DFT results

Crystal; Case; Theory; Result
N2H4 adsorbed on Mo(321) with a precoverage of 3.6 N(CH3)2 nm⁻²; lateral cell area: 1.11 nm²; rev-vdW-DF2; "net adsorbate charge (Bader partitioning of the electron density) -0.03 e; adsorption-induced work function change -0.36 eV; largest harmonic frequency of the adsorbed species 3361 cm^-1"
Cl-precovered Ru(0001) (6.9 Cl per nm²) with adsorbed NH3; lateral cell area: 1.02 nm²; rev-vdW-DF2; "net adsorbate charge (Bader partitioning of the electron density) 0.18 e; adsorption-induced work function change -0.16 eV; largest harmonic frequency of the adsorbed species 3288 cm^-1"
Ir(100) with adsorbed CHC(C)O; -; rev-vdW-DF2; "net adsorbate charge (Bader partitioning of the electron density) -0.55 e; ΔΦ upon adsorption (1 adsorbate per 1.19 nm²) 0.38 eV; largest harmonic frequency of the adsorbed species 2989 cm^-1"
SiH2CH3 adsorbed on Ru/Si-terminated CsCl-type RuSi(110) precovered with 2.1 tmm per nm²; 0.97 nm² cell, tmm: trimethylenemethane; rev-vdW-DF2; "net adsorbate charge (Bader partitioning of the electron density) 0.09 e; adsorption-induced work function change -0.17 eV; largest harmonic frequency of the adsorbed species 3063 cm^-1"
cyclo[CCHCH2CH2CHCHCHCH] adsorbate on the Al/Cu-terminated (101) surface of the θ phase of CuAl2; -; rev-vdW-DF2; "net adsorbate charge (Bader partitioning of the electron density) -1.74 e; ΔΦ upon adsorption (1 adsorbate per 1.41 nm²) -0.34 eV; largest harmonic frequency of the adsorbed species 3030 cm^-1"